formula  symmetry  functional  remark  formation energy from the elements [eV per atom]
SnZrP2I2  Pm  MACE-MPA-0 (machine-learned potential)  doubtful: it includes the strain energy of another functional's geometry  -0.4
Al2In4As3Sb3  Cm  PET-OMat-S (machine-learned potential)  -  -0.2